{"compound": "Cu1 O4 Sr2", "space_group": "I4/mmm, tetragonal", "system": "(001)-oriented surface", "method": "r²SCAN", "specific surface energy [J/m2]": 0.61}
{"compound": "AlTiN2", "space_group": "P4/mmm", "system": "(110) surface", "method": "r²SCAN", "specific surface energy [J/m2]": 1.42}
{"compound": "Ag2 Al1 Ga1 Se4", "space_group": "I4̄, tetragonal", "system": "(101)-oriented surface", "method": "r²SCAN", "specific surface energy [J/m2]": 0.36}
{"compound": "Ga3 Ir1", "space_group": "P4₂/n, tetragonal", "system": "(201)-oriented surface", "method": "r²SCAN", "specific surface energy [J/m2]": 0.84}
{"compound": "Cd4 S5 Zn1", "space_group": "I4̄, tetragonal", "system": "(130)-oriented surface", "method": "r²SCAN", "specific surface energy [J/m2]": 0.63}
{"compound": "Ba1 Bi2 Pd3", "space_group": "C2/m, monoclinic", "system": "(113̄)-oriented surface", "method": "r²SCAN", "specific surface energy [J/m2]": 0.71}
{"compound": "Li1 Rh3", "space_group": "Imm2, orthorhombic", "system": "(051)-oriented surface", "method": "r²SCAN", "specific surface energy [J/m2]": 2.15}
{"compound": "Cu2 Ni4 P6 Sr3", "space_group": "Immm, orthorhombic", "system": "(010)-oriented surface, no spin", "method": "r²SCAN", "specific surface energy [J/m2]": 0.88}
{"compound": "KCd2Sb2", "space_group": "P4/nmm", "system": "(113) surface", "method": "r2SCAN+rVV10", "specific surface energy [J/m2]": 0.52}
{"compound": "Cd1 Pt1 Sc1", "space_group": "P6̄2m, hexagonal", "system": "(112̄1)-oriented surface", "method": "r²SCAN", "specific surface energy [J/m2]": 1.09}
{"compound": "InSb2Se", "space_group": "P4/mmm", "system": "(101) surface", "method": "r2SCAN+rVV10", "specific surface energy [J/m2]": 0.39}
{"compound": "Zr5Ga2C3", "space_group": "R-3m", "system": "(01-12) surface", "method": "r²SCAN", "specific surface energy [J/m2]": 1.80}